Simulation summary

formula & symmetry & system & functional & remark & result \\
\hline
KCaI$_2$Br & P1 & +2% biaxial strain in the (001) plane & PBEsol & - & strain energy per atom 2.409 meV atom⁻¹; average in-plane stress (tensile positive) 0.474 GPa \\
KRb2InCl6 & R-3 & - & PET-OMAD-S+D3(BJ) (machine-learned potential) & - & heat of formation -1.80 eV atom⁻¹ \\
beryllium telluride BeTe & F$\bar{4}$3m & +1% biaxial strain in the (111) plane & TM & - & V/N 22.3 Å3/atom \\
Hf-Ag-Pt-Zn compound HfAgPtZn & I$\bar{4}$m2 & - & LDA & - & heat of formation -0.51 eV atom⁻¹ \\
Ga$_3$AlPSb$_3$ & Cm & -1% biaxial strain in the (010) plane & r²SCAN & - & a 13.85 Å; cell length b 4.251 Å; lattice parameter c 7.241 Å; crystallographic density D$_x$ 5.004 g/cm^3; average nearest-neighbor distance 2.498 Å; minimum distance from Ga to its nearest neighbors 2.359 Å \\
ordered Ta$_{0.5}$Nb$_{0.5}$Cr$_2$ & F$\bar{4}$3m & on the lattice of HfNbCr4 & r²SCAN & without LO-TO splitting & top zone-centre optical mode 386 cm-1 \\
MgZn4Se2Te3 & R3m & +2% uniaxial strain along [1-100] & r²SCAN & - & min. optical phonon freq. at Γ (imag. as negative) 28.50 cm-1 \\
HfSi2O6 & Cm & - & MACE-MPA-0 (machine-learned potential) & - & modulus of rigidity (Hill average) 77.97 GPa; Hill Young's modulus E$_H$ 204.7 GPa; VRH Poisson's ratio 0.313; speed of sound (longitudinal, polycrystalline) 6.827 km s⁻¹; transverse acoustic velocity v$_T$ in polycrystalline form 3.564 km s⁻¹; θ$_D$ from elastic constants 552.1 K \\